First-principles data

ZrSiC2 (space group P3m1) / LDA / directionally averaged hole effective mass (harmonic mean): 0.516 m_0
AgBiSbCl (space group R3m), external pressure of 1 GPa / PBE / directionally averaged hole effective mass (harmonic mean): 0.522 m_0
pyrargyrite silver thioantimonite (space group R3c) / LDA (remark: doubtful: the gap is so narrow that the bands may be inverted) / directionally averaged hole effective mass (harmonic mean): 0.405 m_0
RbYS2 (rubidium yttrium sulfide) (space group R-3m) / GLLB-SC / directionally averaged hole effective mass (harmonic mean): 0.705 m_0